Task: estimate the r2SCAN on HSE06 geometries result for Y on Hf's site next to interstitial H in monoclinic HfO2 (P21/c) (charge +1, spin 1/2, about C1 symmetry, nucleus: O with 3 Hf at 2.05 to 2.14 Å, 2.68 Å from the atom with the most spin) (remark: in a test radical the isotropic part was over 25% off the all-electron value).
Answer: isotropic ¹⁷O hyperfine constant A_iso -4.99 MHz and ¹⁷O anisotropic HFCC A_aniso (A∥ = A_iso + 2A_aniso) -7.31 MHz

Q: What does r2SCAN on HSE06 geometries give for the Zn_{Ga}–Ca_{Ga} pair in α-gallium nitride (charge -1, spin 1/2, about Cs symmetry, nucleus: N with 2 Ga at 1.92 Å, 1 Zn at 2.03 Å and 1 Ca at 2.23 Å, with the most spin)?
A: The ¹⁴N quadrupole coupling constant e²qQ/h is 3.40 MHz and the Voronoi spin population of the atom is 0.680 electrons.

Task: estimate the r²SCAN result for an O atom (bonded to 1 In, 1 Ga and 2 Zn; 2.82 Å from the defect) at an O vacancy holding two H (charge +2; as one H on metal and a hydroxyl; the missing O was bonded to 2 In and 2 Zn; nearest metals Zn at 1.9 Å, In at 2.2 Å, In at 2.5 Å, Zn at 2.6 Å and Ga at 3.3 Å) in amorphous In-Ga-Zn oxide (In:Ga:Zn = 1:1:2) (remark: not checked against measurements; a learned potential made the glass; without the cell's charged background, about 0.2 eV higher per unit of positive charge; with the core hole its sign may differ).
Answer: initial-state contribution to the O 1s binding energy shift from the average over O atoms in the defect-free film 0.45 eV and initial-state ΔBE(O 1s) vs. the same atom without the defect 0.21 eV

Task: estimate the transition-state theory on r2SCAN+rVV10 result for the reaction Si-O + NH3 → Si-NH2 + H-O of one molecule with one Si-O bond in densified SiO2 glass (for one representative 1.62 Å Si–O bond, attacked Si coordinated by 4 O, leaving O by 2 Si, Si–O–Si angle 125°) (remark: not checked against measurements; the glass is a bond-switching model; other bonds change too; may be several orders of magnitude too high; includes the molecule's move from another atom, where it may react more easily; a higher saddle may lie on the way; no tunnelling or back reaction).
Answer: intrinsic rate constant at 25 °C with the molecule in place at the bond (log10 of the value in s⁻¹) -10.4

Task: estimate the r²SCAN result for an O atom (bonded to 3 Al at 1.76 to 2.01 Å; 3.5 Å from the defect's centre; 3.5 Å into the amorphous Al2O3 from the electrode's outer plane) at La on Al's site (2.4 Å into the amorphous Al2O3 from the electrode's outer plane) in a stack of amorphous Al2O3 between Mo(110) electrodes with 6.2 more O per nm² (remark: one small model of the interface; the stack has a lower, rebuilt form).
Answer: Bader atomic charge QB(O) in the electronic ground state -1.73 e and core-hole-induced increase in on-site electron occupation for bands within about 1 eV of EF 0.00

Task: estimate the r2SCAN-D4/SMD//B3LYP-D4 result for Si–N bond cleavage in water of the SiON model cluster Si(OSiH3)2(NH2)–NHSiH3 by OH⁻ accompanied by N(CH3)4⁺ (3 more waters included explicitly, 1 mol dm⁻³ etchant with its components already associated, proceeds associatively, not by the lowest path found) (remark: this method missed its lab check; ωB97M-V's Si-N barriers are far below those from measured etch rates).
Answer: Gibbs free energy of activation ΔG‡ at 25 °C for the greatest climb from the reactants or any previously reached minimum 64.5 kJ mol⁻¹

Q: What does HSE06 give for interstitial C near the interface of amorphous HfO2 on amorphous InGaZn4O7 (1.7 Å into the amorphous InGaZn4O7 from interface 2, bonded to 3 O at charge +4, bonded to 2 O + 1 Zn at charge +2) (remark: one site in one model; one charge is only metastable; not converged with the cell's size; this method missed its lab check)?
A: The (+4/+2) charge transition level above the a-InGaZn4O7 VBM is 3.51 eV, the depth of the (+4/+2) defect level below the conduction band edge of amorphous InGaZn4O7 is -1.04 eV, the (+4/+2) charge transition level above the a-HfO2 VBM is 3.54 eV and the depth of the (+4/+2) defect level below the conduction band edge of amorphous HfO2 is 2.02 eV.

Task: estimate the GGA-PBEsol result for Ruddlesden-Popper Ba5Hf4O13 (stress-free, space group I4/mmm, the ideal Ruddlesden-Popper cell's axes a ≤ b) (remark: not checked against measurements; its symmetry isn't settled).
Answer: average inter-octahedral bond angle at the shared anions 179.3 degrees

Task: estimate the ωB97X-D3(BJ) result for the ligand redistribution NbHCl4(g) + SiH4(g) → NbH2Cl3(g) + SiH3Cl(g).
Answer: length of the reacting Nb–Cl bond in the first reactant 2.25 Å, Mayer bond order of the reacting Nb-Cl bond in the first reactant 1.14, Hirshfeld atomic charge on niobium in reactant 1 0.70 e, Si–H bond length (reacting bond, second reactant) 1.48 Å, Mayer's bond order for the reacting silicon-hydrogen bond in the second-listed reactant 0.96 and Hirshfeld atomic charge q(Si) in the second reactant 0.29 e

Task: estimate the r²SCAN result for the H_{i}–H_{i} pair in beta-silicon nitride (P63/m, hexagonal) (net spin moment: 1 μB for charge -1, 0 μB for charge -2, metastable defect configuration for charge -2) (remark: one charge is never the lowest (negative U); the pair isn't bound at some charges; this method missed its lab check).
Answer: ε(-/2-) − Ev 4.81 eV and Ec − ε(-/2-) 0.18 eV

Task: estimate the GGA-PBEsol result for TiO2:La,Cl (rutile, 1 La_Ti + 1 Cl_O in 16 f.u.) (most stable configuration found, fully relaxed cell, monoclinic Cm, parent rutile axes with a ≤ b, monodomain, constant strain, T = 0 K) (remark: the same calculation in r2SCAN+rVV10 missed its lab check; the rutile cell can't hold a distortion that may lower it; a very soft mode makes the permittivity uncertain along one axis; functionals disagree on whether it's polar; the cell is polar, so this may be a frozen ferroelectric's response; its symmetry isn't settled; undoped rutile TiO2 comes out much too soft).
Answer: lower bound on the mean static permittivity 120, lower bound on the static permittivity along a 130, lower bound on the static permittivity along b 130 and zero-frequency relative permittivity for E ∥ c 99.0

Q: What does rev-vdW-DF2 on r2SCAN+rVV10 geometries give for one He atom in Sc2O3 (amorphous) (guest in the most stable position of one cell, its centre 2.06 Å from the nearest atom of the empty glass, nearest guest–host pair He–Sc at 2.29 Å) (remark: not checked against measurements; a learned potential made the glass)?
A: The insertion energy (from the gas phase, negative when bound) is 0.51 eV.